compound  space group  case  method  remark  result
Ag$_{2}$TeS$_{3}$  Cmc2$_{1}$, no. 36  (100) surface, S termination above Ag, from the bulk band edges  r²SCAN+rVV10  -  ionization potential 5.68 eV
NaNdTiO$_{4}$  P4/nmm, no. 129  Mg incorporated on the Nd sublattice, in the growth regime where the defect forms most readily  r²SCAN with HSE06 band edges  further charges may be stable; The perfect crystal gains by a distortion that a defect or a carrier set off in another calculation, so it is probably unstable at 0 K, and these numbers are for the undistorted form  formation energy for E$_{F}$ in the middle of the band gap 1.75 eV
LaMg$_{11}$Ag  C2/m, no. 12  (001) surface, a half layer of MgAg termination above 2 Mg  r2SCAN  -  shift of the outer Mg atoms toward the vacuum, relative to the slab midplane 0.00 Å; shift of the outer Ag atoms toward the vacuum, relative to the slab midplane -0.55 Å
BaReH9  P63/mmc  (10-10) surface, ending in H over 4 H, Re and 2 H, from the bulk band edges  r2SCAN  -  ionization potential 7.74 eV